Computed values

formula  case  functional  remark  quadrupole coupling C_Q of ¹⁷O [MHz]
low-density amorphous InGaZnO4 (5.53 g/cm³)  O atom (bonded to 2 Ga and 1 Zn; 3.68 Å from the defect) at an O vacancy holding two H (charge +2; as one H on metal and a hydroxyl; the missing O was bonded to 2 In and 1 Zn; nearest metals In at 2.1 Å, In at 2.1 Å, Zn at 2.6 Å, Zn at 3.6 Å and Zn at 3.6 Å)  HSE06 on r²SCAN geometries  such values missed their lab check; a learned potential made the glass  4.94